Compound, Case, Method, Remark, Core-level Sc 2p3/2 binding-energy shift (relative to Sc bonded to 15 C in gaseous ScCp3) [eV], Initial-state part of the Sc 2p3/2 shift (relative to Sc bonded to 15 C in gaseous ScCp3) [eV], Final-state (screening) part of the Sc 2p3/2 shift (relative to Sc bonded to 15 C in gaseous ScCp3) [eV]
α-cristobalite SiO2(101) with 4.9 single silanols per nm², "Sc atom (in C10H10O3Sc; bonded to 6 C, and to 2 O of the surface) of the adsorbed product of the step O-Sc(C5H5)2* + O3 → O-Sc(C5H5)(C5H5O3)* (earlier: ScCp3 binds at O-H and loses Cp as CpH), coverage 0.61 per nm²", r2SCAN ΔSCF on r2SCAN+rVV10 geometries, not checked against measurements; the product may have lower forms; less sure for a transition metal in a compound, 0.07, 0.10, -0.03